Computed values

According to PET-MAD-S 1.6 (machine-learned potential), the (010) surface of ordered Ge0.25Si0.75 (Imm2) (slab thickness 12.8 Å, H-passivated) has a γ (relative to bulk and molecular H2) of 0.266 J m-2.